Calculated properties

Ni₃Sn₄U₃ (space group I4̄3d, no. 220) was studied in DFT (r2SCAN), where its ΔEf equals -0.36 eV per atom.